Simulation summary

At the r²SCAN+U level, Li<sub>2</sub>V<sub>5</sub>O<sub>12</sub> (space group P1, no. 1) (remark: the magnetic order is undecided) shows a magnetic moment of 0.16 μB per atom. At the r2SCAN level, U11N9 (space group C2/m) (no spin) shows a ΔE<sub>f</sub> of -1.18 eV atom⁻¹. At the r2SCAN level, FeTh<sub>2</sub>S<sub>5</sub> (space group C2/c, no. 15) shows a magnetic moment of 0.00 μB per atom. At the PBE level, CrPt4CuZn4 (space group P4mm) shows a maximum local magnetic moment of 2.86 μB, a magnetisation μ<sub>0M</sub> of 0.00 T, a Fermi-level spin polarization magnitude of 0.0 % and an energy by which FM order is favored over the best competing order of -421 meV per magnetic atom. At the HSE06 level, AgZn<sub>2</sub>InS<sub>4</sub> (space group Pmn2<sub>1</sub>, no. 31) shows a magnetic moment of 0.00 μB per atom. According to r2SCAN, BeSiP2 (space group P-4m2) has a calculated electronic band gap of 1.21 eV. At the PBE level, GaAlN<sub>2</sub> (space group P3m1, no. 156) shows a bulk modulus B of 184 GPa. According to r²SCAN+D4, GeSb<sub>4</sub>Se<sub>4</sub> (space group P-3m1, no. 164) has a calculated electronic band gap of 0.00 eV.